substitutional F at the O site in amorphous InGaZnO4 quenched at 270 K/ps (O site with d(O–Ga) = 1.82 Å and d(O–In) = 2.13, 2.18 Å in the defect-free cell) was studied in HISS (remark: a learned potential made the glass; not checked against measurements; one site in one model), where its reaction energy of filling the O vacancy (negative if favourable) (from ½F2, charge 0 when empty and +1 when filled, Fermi level at the conduction band minimum) equals -4.43 eV and its reaction energy of filling the O vacancy (negative if favourable) (from ½F2, charge +2 when empty and +1 when filled, Fermi level at the conduction band minimum) equals -5.37 eV.
one He atom on free-standing monolayer 1H-WSe2 with two Se vacancies, one in each face and as close as they can be was studied in HSE06-D3(BJ) on r²SCAN+rVV10 geometries (remark: r2SCAN+rVV10 missed its lab check on the few such cases measured; bonds of the sheet break open; partly strain, at r2SCAN+rVV10's lattice constant), where its energy relative to the free gas (at the transition state for passing through) equals 4.15 eV and its barrier to pass through the sheet from its physisorption well equals 4.18 eV.
Within HSE06-D3//r²SCAN+rVV10, SiMe3Cl adsorbed on hydroxylated monoclinic HfO2(-111), with 2.3 terminal OH and 2.3 bridging OH per nm² (coverage 0.76 per nm², intact) (remark: not checked against measurements; at best metastable, as a reacted form is lower in r2SCAN+rVV10) is found to have an adsorption energy (negative if bound) of -0.95 eV.
Slip by 1/3[1-100] on the (0001) plane in Hf in P63/mmc (3% out-of-plane compression, with work against the resulting constant stress counted in the energy) was studied in LDA on r²SCAN geometries (remark: not checked against measurements), where its unstable stacking fault energy (relaxed only along the normal) equals 445 mJ/m² and its fault energy after the whole slip (relaxed only along the normal) equals 364 mJ/m².
the reaction Ru(chd)(CO)* → Ru(chd)* + CO* on Ru(0001) (chd: 1,3-cyclohexadiene) was studied in harmonic transition-state theory on r²SCAN+rVV10//rev-vdW-DF2 (remark: the same calculation in rev-vdW-DF2 missed its lab check on barriers), where its log10 of the forward rate constant in s⁻¹ (200 °C) equals 6.5, its log10 of the forward rate constant in s⁻¹ (300 °C) equals 7.8, its log10 of the forward rate constant in s⁻¹ (400 °C) equals 8.8 and its log10 of the backward rate constant in s⁻¹ (300 °C, per site at unit coverages) equals 8.4.
Within HSE06 ΔSCF on r²SCAN+rVV10 geometries, a surface F atom (bonded to 3 In; 1.2 Å below the surface's top heavy atom; one of 4 alike) of surface-fluorinated (111)-oriented bixbyite In2O3 (fluorine areal density 10.1 nm⁻²) (remark: its lab check passed, but had no case like this; one of several forms of this termination) is found to have a core-level F 1s binding energy (from the vacuum level, calibrated to one measured line) of 691.27 eV.
CNH adspecies on the Si-terminated (011) surface of IrSi (cell axes b < a < c) was studied in rev-vdW-DF2, where its shortest bond from adsorbate C to surface Ir equals 2.00 Å, its shortest bond from adsorbate C to surface Si equals 2.39 Å, its shortest bond from adsorbate N to surface Si equals 1.88 Å, its C-N bond length within the adsorbate equals 1.32 Å and its N-H bond length within the adsorbate equals 1.03 Å.
Within PBEsol (partly with r²SCAN force constants) + T-matrix and Boltzmann transport, C on B's site in BN in F-43m (charge +1, no free-carrier scattering, 1e20 defects/cm³) (remark: the same calculation in r2SCAN missed its lab check on dopants that give free carriers; the defect's scattering is probably a little low) is found to have a lattice thermal conductivity at 200 K of 1640 W/(m K), a lattice thermal conductivity at 400 K of 600 W/(m K) and a lattice thermal conductivity at 600 K of 420 W/(m K).
Within DFT-HSE06, Sb_W defect in a free-standing 2H-WSe2 monolayer (remark: such sites, shapes and spins missed their lab check) is found to have a distance from the Sb atom to its nearest neighbour, Se (charge +1) of 2.67 Å, a Bader charge of the Sb atom (charge +1) of 1.19 e, a net spin moment (charge 0) of 1 μB, a distance from the Sb atom to its nearest neighbour, Se (charge 0) of 2.64 Å, a Bader charge of the Sb atom (charge 0) of 1.14 e and a net spin moment (charge -1) of 0.0 μB.
A C_i center in beta-N4Si3 (charge +1, spin 1/2, about C1 symmetry, nucleus: Si with 4 N at 1.71 to 1.89 Å, 2.74 Å from the atom with the most spin) was studied in PBEsol on HSE06 geometries, where its net spin on the atom (in its Voronoi cell) equals 0.023 electrons.
Within a collision-limit estimate on CCSD(T)//PBE0-D3(BJ), the gas-phase reaction BiCl2(OH) → BiCl2 + OH (remark: not checked against measurements) is found to have a log10 of an upper bound on the high-pressure rate constant in s⁻¹ (200 °C) of -15.9, a log10 of an upper bound on the high-pressure rate constant in s⁻¹ (300 °C) of -10.1 and a log10 of an upper bound on the high-pressure rate constant in s⁻¹ (400 °C) of -6.0.
A C atom (bonded to 3 H and N; one of 8 alike) of intact adsorbed Ti(NMe2)4 on clean (100) surface of silicon with p(2×2) ordering of buckled dimers (θ = 0.85 nm⁻²) was studied in PBEsol ΔSCF on r²SCAN+rVV10 geometries (remark: its lab check passed, but had no case like this; partly dissociated, with a bond stretched by over 18%), where its core-level C 1s binding energy (from the vacuum level of the adsorbate-free surface, calibrated to one measured line) equals 290.55 eV.
Within r²SCAN+rVV10, atomic H adsorbed on amorphous SiO2 with 2.1 OSiMe3 and 2.1 OH per nm² (coverage 0.69 per nm², reacted: CH4 (with CH3 from the surface, unbound)) (remark: not checked against measurements; one small patch, and a learned potential made the glass; the surface is metastable, as it has a lower form; other products may be lower) is found to have a reactive adsorption energy from the gas (negative if exothermic) of -0.89 eV.
Within DD-RSH-CAM, a Cr_i center in monoclinic Ga2O3 (remark: a lower state may be missing; a further charge may be stable; this method missed its lab check) is found to have a lowest stable charge of 0.00 e.
A Ga atom (neighbours O at 1.83, 1.84, 1.86 and 1.87 Å; H at 2.14 Å; nearest metal Ga at 3.20 Å; 2.14 Å from the defect) at interstitial H (charge 0; as H on metal; nearest metals Ga at 2.0 Å, Ga at 2.1 Å, Ga at 2.3 Å, Ga at 2.5 Å and Ga at 3.0 Å) in Ga-Zn-O in the amorphous phase (Ga:Zn at. ratio 5:1) was studied in LAK on r²SCAN geometries (remark: a learned potential made the glass; the isotropic part lacks core polarization; this form is never the stable one in HSE06), where its isotropic ⁶⁹Ga hyperfine coupling equals -87.7 MHz, its principal ⁶⁹Ga hyperfine value (smallest in size) equals -84.3 MHz, its principal ⁶⁹Ga hyperfine value (middle in size) equals -87.8 MHz and its principal ⁶⁹Ga hyperfine value (largest in size) equals -91.2 MHz.
A Si atom (bonded to 1 H at 1.47 Å and 3 O at 1.62 to 1.64 Å; 3.6 Å into the amorphous SiO2 from the interface) in a stack of SiO2 on Si(001) under 1.5% biaxial tension was studied in DFT-HSE06 (remark: one small model of the interface), where its intrinsic-atomic-orbital (IAO) charge of Si (ground state) equals 1.59 e.
Within ωB97M-V//ωB97X-D3(BJ), the gas-phase dissociation WF3Cl⁻ → WF3 + Cl⁻ (remark: not checked against measurements; a ground state's spin is unsure) is found to have a dissociation energy at 0 K of 2.69 eV.
Within harmonic transition-state theory on rev-vdW-DF2, detachment of the C(CHCH3)CHCHCHCH ring from Mo(cyclo[C(CHCH3)CHCHCHCH])* on Mo(110), with both the ring and Mo remaining adsorbed (remark: this method missed its lab check on barriers; the barrier may be far too high, as the path may not begin at the reactant's lowest pose) is found to have a log10 of the forward rate constant in s⁻¹ (200 °C) of 8.6, a log10 of the forward rate constant in s⁻¹ (300 °C) of 9.4, a log10 of the forward rate constant in s⁻¹ (400 °C) of 10.0 and a log10 of the backward rate constant in s⁻¹ (300 °C, per site at unit coverages) of 8.8.
Within ωB97X-D3(BJ), gaseous AlH2(CH2CHCH2) is found to have a dipole moment of 1.61 D.
Cu on Li's site in ferroelectric LiNbO3 in R3c (in the growth that favours it most, with chemical potentials relative to the elements of 0 eV for Cu and -3.01 eV for Li) was studied in r²SCAN with HSE06 band edges (remark: not checked against measurements), where its formation energy with Fermi level at valence band top (charge +4) equals -6.08 eV, its formation energy with Fermi level at valence band top (charge +3) equals -5.40 eV, its formation energy with Fermi level at valence band top (charge +2) equals -4.57 eV, its formation energy with Fermi level at valence band top (charge +1) equals -2.53 eV, its formation energy with Fermi level at valence band top (charge 0) equals 0.48 eV and its formation energy with Fermi level in mid gap equals -0.01 eV.
Within LAK on r²SCAN geometries, a Zn atom (bonded to 4 O at 1.89 to 2.07 Å) in a-InGaZnO (In:Ga:Zn = 2:1:1) (pristine structure from quench run 2) (remark: such values missed their lab check; a learned potential made the glass) is found to have a quadrupole coupling C_Q of ⁶⁷Zn of -14.9 MHz.
Within LAK on r²SCAN geometries, an O atom (bonded to 3 In; 2.80 Å from the defect) at interstitial H (charge +1; as a hydroxyl; nearest metals Ga at 2.4 Å, Ga at 2.5 Å, Ga at 2.6 Å, Ga at 2.6 Å and In at 2.7 Å) in amorphous In-Ga-Zn oxide (In:Ga:Zn = 1:4:1) (remark: such values missed their lab check; a learned potential made the glass) is found to have a quadrupole coupling C_Q of ¹⁷O of 5.70 MHz.
An O atom (bonded to 2 In and 2 Zn; 3.49 Å from the defect) at interstitial H (charge -1; as a hydroxyl; nearest metals Zn at 2.2 Å, Zn at 2.3 Å, In at 2.5 Å, In at 2.6 Å and In at 2.6 Å) in amorphous In-Zn oxide (In:Zn = 1:3) was studied in DFT-r2SCAN (remark: such values missed their lab check; a learned potential made the glass; it may ionize in a larger cell; metals trap two of the electrons, and in HSE06 such forms are almost never as stable as charge +1; includes a lasting rearrangement of the glass), where its quadrupole coupling C_Q of ¹⁷O equals 2.86 MHz and its field-gradient asymmetry η equals 0.57.
the elementary step CH3CH(CH3)O* + * → CH3C(CH3)O* + H* on Al3Ti(110) with Al termination was studied in harmonic transition-state theory on r²SCAN+rVV10//rev-vdW-DF2 (remark: the same calculation in rev-vdW-DF2 missed its lab check on barriers), where its log10 of the forward rate constant in s⁻¹ (200 °C) equals -2.9, its log10 of the forward rate constant in s⁻¹ (300 °C) equals 0.0, its log10 of the forward rate constant in s⁻¹ (400 °C) equals 2.0 and its log10 of the backward rate constant in s⁻¹ (300 °C, per site at unit coverages) equals 8.6.
polar Pca2₁ HfO2 with cation-site fractions of 12.5% In and 12.5% Nb (stress-free, one Hf24In4Nb4O64 SQS, monodomain, 1 = long axis, 3 = polarization direction with fluorite as the nonpolar reference) was studied in DFT-PBEsol (remark: not checked against measurements), where its piezoelectric constant d33 equals -2.2 pm/V, its piezoelectric constant d31 equals -6.1 pm/V, its piezoelectric constant d32 equals -1.5 pm/V, its piezoelectric constant d15 equals -4.5 pm/V, its piezoelectric constant d24 equals 8.4 pm/V and its piezoelectric constant d33,f of a clamped film (along c) equals -4.26 pm/V.
gaseous Au(CO) (name: carbonylgold) was studied in ωB97X-D3(BJ), where its Au-C distance equals 2.064 Å.
Within scalar-relativistic r²SCAN, the La–Hg pair (neutral atoms, isolated) (in the lowest electronic state located) is found to have a highest occupied orbital energy (0.4 Å apart) of -5.03 eV, a highest occupied orbital energy (0.45 Å apart) of -3.83 eV, a highest occupied orbital energy (0.5 Å apart) of -3.61 eV, a highest occupied orbital energy (0.6 Å apart) of -5.24 eV, a highest occupied orbital energy (0.7 Å apart) of -2.36 eV and a highest occupied orbital energy (0.8 Å apart) of -3.21 eV.
Within r²SCAN + transition-state theory with r²SCAN vibrations, Al vacancy in Al3Zr in Pm-3m (remark: this method missed its lab check on diffusion in compounds) is found to have a log10 of the defect's own diffusion coefficient in cm²/s at 300 °C of -10.8.
Within DFT-r2SCAN, B2NbNi in Pnma (r2SCAN cell and atomic positions, with c > a > b) is found to have a ballistic conductance per area (across the (111) plane) of 0.347 ×10¹⁵ S/m².
Within RPBE, B2Co2Y in I4/mmm (remark: not checked against measurements) is found to have a product ρλ of resistivity and mean free path (constant mean free path, along a) of 18.5 ×10⁻¹⁶ Ω m², a product ρλ of resistivity and mean free path (constant mean free path, along c) of 10.0 ×10⁻¹⁶ Ω m² and a product ρλ of resistivity and mean free path (constant mean free path, averaged over directions) of 14.4 ×10⁻¹⁶ Ω m².
Within optB88-vdW//rev-vdW-DF2, adsorbed cyclo-CCH(O)CH2CH2CCHCH2CH on the (111) surface of rhodium (remark: the same calculation in rev-vdW-DF2 missed its lab check) is found to have a formation energy (against H2O(g), CH4(g) and H2(g)) of 7.28 eV.
Within r²SCAN on HSE06 geometries, a V_Ga-Si_Ga pair in wurtzite GaN (charge -1, spin 1/2, about C1 symmetry, nucleus: Ga with 4 N at 1.92 to 1.96 Å, 1.92 Å from the atom with the most spin, the higher in isotropic coupling's size of 2 such) is found to have a quadrupole coupling eQVzz/h of ⁶⁹Ga of 12.5 MHz and a net spin on the atom (in its Voronoi cell) of -0.006 electrons.